First-principles data

transition-state theory on ωB97M-V//r2SCAN+rVV10 with a CCSD(T) cluster correction run on hydroxylated (101) surface of α-cristobalite SiO2, 4.9 OH nm⁻², all single silanols, reaction O-Mg(C5H5)* + H2O → O-Mg(OH)* + CpH (co-reactant's ligand exchange; following O-H* + MgCp2 → O-Mg(C5H5)* + CpH; the grafted Mg is bonded to one O and one OH of the surface), slab model with a 1.63 nm² lateral cell (remark: r2SCAN+rVV10 missed its lab check on barriers; the products lie above the transition state) finished: log10 of the rate constant in s⁻¹ from the adsorbed state at 400 °C = 7.4
optB88-vdW//rev-vdW-DF2 run on dissociation of adsorbed CH2CHCCH2O into adsorbed CHCHCCH2O and H on Ru(10-15) (remark: not checked against measurements) finished: ΔE_rxn (species adsorbed separately) = -0.35 eV